Hf5Ge3 (P63/mcm, hexagonal), Ti_Hf defect (15-fold site), on 1 of 20 sublattice sites | GGA-PBEsol | density of states within about 0.4 eV of the Fermi level: 0.523 states/eV per atom
V3TiC2P2 (P3m1, trigonal), Va_V^{×} defect (site 2 of 3), periodic cell with 32 atoms | PBEsol+DMFT | largest lasting moment of a d shell in the paramagnet: 0.186 μB | largest instantaneous moment of a d shell: 1.771 μB
RhPd4Zn5 (P4/mmm) | PET-OMAD-S (machine-learned potential) | formation energy: -0.56 eV per atom
InIr2W(110) surface (P4/mmm, tetragonal), 16.1 Å thick layer | GGA-PBEsol | density of states within about 0.2 eV of the Fermi level: 0.508 states/eV per atom
TiNiLa2O6(11-20) surface (R-3, rhombohedral), 5.6 Å thick layer | GGA-PBEsol (remark: not the ground state) | largest spin moment on one atom: 1.458 μB
Pt3Rh3IrFe2 (Cm, monoclinic) | HSE (remark: not the ground state; doubtful) | formation energy: -0.25 eV per atom
BiSn5Mg6(001) surface (Immm, orthorhombic), 7.2 Å thick layer | HSE | calculated band gap: 0.00 eV
BiSbGe2O7 (C2, monoclinic) | revTPSS (remark: doubtful: it includes the strain energy of another functional's geometry) | formation energy: -1.41 eV per atom
H2HgNBr (Pmma) | r²SCAN+D3(BJ) | hole mass (harmonic mean over directions): 0.754 m_e | shear modulus (Hill average): 9.51 GPa | Young's modulus (Hill average): 25.99 GPa | Poisson's ratio (Hill average): 0.367 | longitudinal speed of sound in a polycrystal: 2.749 km/s | transverse speed of sound in a polycrystal: 1.261 km/s
CuAg(11-20) surface (R-3m, rhombohedral), 4.1 Å thick layer | rMS-RPBEl | density of states within about 0.2 eV of the Fermi level: 0.298 states/eV per atom
Ni3PdGeSi3 (R3, rhombohedral), v_Si^{×} defect, 32-atom supercell, referenced to the pure elements | r²SCAN-L (remark: doubtful: it includes the strain energy of another functional's geometry) | formation energy: -1.31 eV
V3BaO8 (P21/m, monoclinic), Cl_O defect (site 6 of 6), 3.12% Cl-doped | r²SCAN | net spin moment of the cell: 5 μB | largest spin moment on one atom: 0.760 μB
Pd3Se2 (Cmcm) | DFT-LDA | density of states within about 0.2 eV of the Fermi level: 0.637 states/eV per atom
ordered YAgSTe0.5Se0.5 (P1, triclinic) | r²SCAN | mean distance from Te to its 5 nearest neighbours: 2.953 Å
Ba3SrAu8Al4Sn4 (I4mm) | MACE-MPA-0 (machine-learned potential) | volume: 24.9 Å³ per atom
Ti6N5 (C2/m, monoclinic), N_i^{×} defect, periodic cell with 33 atoms | GGA-PBEsol | density of states within about 0.4 eV of the Fermi level: 0.411 states/eV per atom
Ta4SnC2P, (11-20) film, about 8 Å thick (on the ordered crystal's own axes), with Al for the outermost Sn | GGA-PBEsol | density of states within about 0.2 eV of the Fermi level: 0.622 states/eV per atom
Pt4W (I4/m, tetragonal) | EAM (force field) | lowest optical phonon at the zone centre (negative if imaginary): 86.01 cm⁻¹
HgPtCs2Br6 (I4/mmm, tetragonal) | r²SCAN | calculated band gap: 1.24 eV
MnSe2O5 (C2/c, monoclinic), v_Mn^{×} defect, 32-atom supercell, referenced to the pure elements | GGA-PBEsol (remark: doubtful: two programs disagree under PBEsol) | formation energy: 1.78 eV
Sc6Ga2N (Fm-3m), Zn substituting for Ga, 1 in 8 | GGA-PBEsol | substitution energy: 0.77 eV
AuBa8N2 (C2/m, monoclinic), Sr_Ba defect (6-fold site), 12.5% Sr-doped | optB88-vdW | density of states within about 0.4 eV of the Fermi level: 0.885 states/eV per atom
NiCoGe2(010) surface (Pmn21, orthorhombic), 10.6 Å thick layer | r²SCAN | mean distance to the nearest neighbour: 2.331 Å | distance between the film's outermost nuclei: 9.662 Å | shortest distance between two atoms: 2.317 Å
In6Zr5Hf (Immm, orthorhombic) | MACE-MPA-0 (machine-learned potential) | volume: 22.1 Å³ per atom
Nb3Ir (Pm-3n) | PBEsol+DMFT | largest lasting moment of a d shell in the paramagnet: 0.062 μB | largest instantaneous moment of a d shell: 1.718 μB
GaY2Si2(100) surface (Immm, orthorhombic), 8.0 Å thick layer | SCAN+rVV10 | calculated band gap: 0.00 eV
silver tricyanomethanide (AgC4N3) (Ima2, orthorhombic), Pd_Ag defect, on 1 of 4 sublattice sites | LC-ωPBE | calculated gap between filled and empty levels: 7.982 eV | net spin moment of the cell: 1 μB | largest spin moment on one atom: 0.660 μB
ordered Ta0.5Nb0.5MoS4 (Pmm2, orthorhombic), Bi_Nb defect, on 1 of 4 sublattice sites | rVV10 | substitution energy: 4.39 eV
Cu3Ag3Co2 (R-3m, rhombohedral) | PET-OMat-S (machine-learned potential) | elastic constant C44: 31.79 GPa | Poisson's ratio (Hill average): 0.359
Ag2PtMg6(10-11) surface (P-3m1, trigonal), 11.0 Å thick layer | mBEEF (remark: doubtful: it includes the strain energy of another functional's geometry) | surface energy: 0.91 J/m²
W4S6TeSe (Pm) | vdW-DF3-opt2 (remark: doubtful: it includes the strain energy of another functional's geometry) | formation energy: -0.78 eV per atom
PdMoHf2(110) surface (P4/mmm, tetragonal), 4.7 Å thick layer | HISS | calculated band gap: 0.00 eV